DFT results

According to PBEsol, GaNbO4 [I-4m2] has a lowest zone-center optical phonon frequency (negative if imaginary) of 127.9 cm-1.

At the RPBE level, PbSi2CGe2 [P3m1] (remark: doubtful: it includes the strain energy of another functional's geometry) shows an E_form of 0.34 eV atom⁻¹.